DFT results

| formula | space group | system | method | remark | result |
|---|---|---|---|---|---|
| CRe3 | Cmcm | at 6 GPa | PET-MAD-S 1.6 (machine-learned potential) | - | mean atomic volume 12.0 Å3/atom |
| Hf2NiSi4Zr | Pm | +1% uniaxial strain along [010] | r2SCAN meta-GGA | - | d_max from Si to its first coordination shell 3.025 angstrom; average transverse strain -0.505 % |
| ordered Ge0.25Si0.75 | Pmc21 | +4.5% shear strain between [001] and [100] | HSE06 hybrid DFT | - | calculated energy gap 0.74 eV |
| ZrN | P63/mmc | -3% biaxial strain in the (0001) plane | WC | without LO-TO splitting | maximum zone-center phonon frequency (no LO-TO splitting) 652 cm⁻¹ |
| AsGaIn2Sb2 | P3m1 | - | PET-OMat-S (machine-learned potential) | - | Voigt–Reuss–Hill shear modulus 21.01 GPa; Hill-averaged Young's modulus 53.80 GPa; C11 72.21 GPa; C12 27.42 GPa; C13 22.16 GPa; C33 79.73 GPa |
| ordered Zr0.25Ti0.75Si | Cc | - | DFT (PBE) | - | calculated energy gap 0.00 eV |
| YSc6InN8 | Cmmm | +4.5% biaxial strain in the (001) plane | DFT (PBE) | - | electron effective mass m* 0.27 m_0 |
| ordered MoSe1.75Te0.25 | Cm | +2% uniaxial strain along [001], other dimensions held | PET-OMat-S+D3(BJ) (machine-learned potential) | - | E_strained − E_unstrained 4.201 meV per atom; σ_uniaxial (tensile > 0) 3.184 GPa |
| half-Heusler BiCoZr | - | -1.5% uniaxial strain along [001] | DFT (PBEsol) | - | D_calc 10.39 g/cc; avg. NN distance rNN 2.651 angstrom; shortest Co nearest-neighbour distance 2.651 angstrom; d_max from Co to its first coordination shell 2.651 angstrom; average transverse strain 0.325 % |
| CGe3HfSi3 | Pmm2 | - | PET-OMat-S (machine-learned potential) | - | ΔHf 0.11 eV atom⁻¹ |
| CCr2N3Ta2 | C2/m | - | MACE-MPA-0 (machine-learned potential) | - | mean atomic volume 9.5 Å3/atom |
| TaNb2 | Fmmm | - | DFT (PBE) | - | d_max from Nb to its first coordination shell 2.873 angstrom |